Simulation summary

| crystal | symmetry | system | theory | remark | result |
|---|---|---|---|---|---|
| Mo(110) with one threefold-site O atom per two top-layer Mo atoms (2×1 periodicity) | - | C atom (in C4H10N; bonded to 3 H and C; C-C 1.51 Å) of reacted Hf(NEt2)4 (split into C12H30HfN3 (on O) and C4H10N (on Mo)), adsorbate coverage of 0.55 per nm² | r²SCAN on r²SCAN+rVV10 geometries | other products may be lower | Bader charge of C (ground state) 0.02 e; Bader charge of C (with the core hole, counting its charge) -1.12 e; adsorbate's gain of Bader electrons with the core hole (which overstates the charge transfer) 0.45 |
| tetragonal ruthenium dioxide | P4<sub>2</sub>/mnm | P bound to the O vacancy, P coordinated to 3 O, host Ru in off-lattice positions | r2SCAN | run without spin, though r2SCAN would give the crystal moments | Bader charge of P 2.80 e; Bader volume of P 5.6 Å³ |
| Ge DB backed by three O atoms near the Ge(001)/GeO<sub>2</sub> interface | - | 3.7 Å into the amorphous GeO2 from interface 2, total charge 0, reaction: Ge• + HF → Ge-F + H | r²SCAN+rVV10 | one path at one site in one model; not checked against measurements | energy of the initial state relative to the neutral dangling bond alone and HF in the gas -0.74 eV; energy of the transition state relative to the neutral dangling bond alone and HF in the gas 0.94 eV; energy of the final state relative to the neutral dangling bond alone and HF in the gas 0.55 eV; reaction energy from separated reactants to separated products 0.69 eV |
| 4H-SiC | P63mc | Be on Si's site next to Ti on Si's site, on the hexagonal site of Si and the quasi-cubic site of Si, net spin 2 μB at charge 0 and 1 μB at charge -1 | HISS | the spin is unsure; such values missed their lab check | relaxation energy (charge 0, from the geometry of charge -1) 0.46 eV; Huang Rhys factor (charge 0, from the geometry of charge -1) 7.9; effective phonon energy (charge 0, along the 0/-1 configuration coordinate) 51 meV; relaxation energy (charge -1, from the geometry of charge 0) 0.74 eV; Huang Rhys factor (charge -1, from the geometry of charge 0) 9.1; effective phonon energy (charge -1, along the 0/-1 configuration coordinate) 78 meV |